Formula  Space group  Functional  Remark  Highest-frequency Γ mode without LO–TO splitting [cm-1]
Hf3Si3N8  P-6  DFT (PBEsol)  without LO-TO splitting  966
ordered Ga0.5In0.5Sb  P3m1, #156  RPBE  without LO-TO splitting  190